According to r2SCAN+D3(BJ)-ATM+SOC, Mg4Pd9AuP4 (space group Cmmm) (middle pair) (remark: doubtful: it includes the strain energy of another functional's geometry) has a pair binding energy (negative = bound) of 0.007 eV. According to HSE06 hybrid DFT, Fe3Nb3SO11 (space group P1) (close pair) (remark: not the ground state; doubtful: it includes the strain energy of another functional's geometry) has a pair binding energy (negative = bound) of -1.613 eV. At the PET-OMAD-S (machine-learned potential) level, K<sub>9</sub>Ba<sub>9</sub>Sb<sub>8</sub>Te (space group R3m, No. 160) (close dopant pair) shows a pair binding energy (negative = bound) of 0.208 eV. At the DFT (PBEsol) level, Pd<sub>8</sub>Te<sub>7</sub>Cl (space group Pmm2, No. 25) (intermediate pair) (remark: doubtful: the cell's symmetry or starting geometry may have kept it from a lower structure) shows a pair binding energy (negative = bound) of 0.162 eV. According to PET-OMAD-S (machine-learned potential), In<sub>5</sub>SnSe<sub>6</sub> (indium tin selenide) (space group P-1, No. 2) (close dopant pair) has a pair binding energy (negative = bound) of -0.039 eV. According to DFT (PBEsol), the Ca-Sc-Al-Zn compound Ca<sub>2</sub>Sc<sub>2</sub>AlZn<sub>7</sub> (space group Cmm2, No. 35) (close dopant pair) (remark: doubtful) has a pair binding energy (negative = bound) of 0.040 eV. At the PET-OMat-S (machine-learned potential) level, Ni8CrIn7 (space group Cmmm) (middle pair) shows a pair binding energy (negative = bound) of -0.004 eV. According to OFR2, Pd<sub>8</sub>PtTe<sub>6</sub> (palladium platinum telluride) (space group P1, No. 1) (long dopant–dopant distance) (remark: doubtful: it includes the strain energy of another functional's geometry) has a pair binding energy (negative = bound) of 0.089 eV.